Computed values

| Compound | Case | Theory | Remark | Local magnetic moment on the Ga atom from Hirshfeld partitioning [Bohr magnetons] | Total magnetic moment [Bohr magnetons] |
|---|---|---|---|---|---|
| Ga adatom on free-standing O-doped 1H-MoS2 monolayer (one upper-face S replaced by O) | adsorption site on approach from below | r²SCAN+rVV10 | the spin state depends on the k-mesh | 0.00 | 1 |
| 1T-TiS2 monolayer, free-standing, with adjacent upper-face and lower-face S vacancies at minimum separation and one Ga atom | as adsorbed | r²SCAN+rVV10 | the spin state depends on the k-mesh | 0.00 | 5 |
| 1T-HfS2 monolayer, free-standing, with adjacent upper-face and lower-face S vacancies at minimum separation and one Ga atom | as adsorbed | r²SCAN+rVV10 | the spin state depends on the k-mesh | 0.15 | 3 |
| one gallium atom on a free-standing graphene sheet with a 21.8° tilt boundary of 5- and 7-membered carbon rings | as adsorbed | r²SCAN+rVV10 | the spin state depends on the k-mesh | 0.01 | 0.49 |
| one Ga atom on a free-standing octahedral (1T) ZrS2 monolayer missing one S atom from its upper face | adsorption site on approach from below | r²SCAN+rVV10 | the spin state depends on the k-mesh | 0.00 | 1 |